DFT results

Formula  Symmetry  System  Theory  Remark  Magnetization M [Bohr magnetons per atom]
GaTcGd2  P63cm  -  PBE+U  -  3.6
Zn3Mn2Zr  P4/mmm  ε_biax = -2% in the (001) plane  DFT-PBEsol  -  0.0
MgMn2C  R3m  -  DFT-PBEsol  -  0.9
Mn2Zr2CGe2  I4/mmm  -  DFT (r2SCAN)  -  0.9
MnB4  Pnnm  -  DFT (r2SCAN)  -  0.1
VCo2Si2  I4/mmm  keeping the Co2ZrSi2 lattice  LAK  -  0.6
CuCo7  Fm-3m  -  BEEF-vdW  -  1.5
Au5Cr3  Cmmm  -  hybrid DFT (HSE06)  not the ground state  1.7
Sr2Rh2Fe  Immm  -  DFT (r2SCAN)  not the ground state  0.7
PuB12  Fm-3m  +2% uniaxial strain along [001]  PBEsol+SOC  -  0.3
Sn2Cu2U  P4/nmm  -  DFT (r2SCAN)  -  0.5
Pb2FeBiO6  Fm-3m  -  DFT (r2SCAN)  doubtful  0.5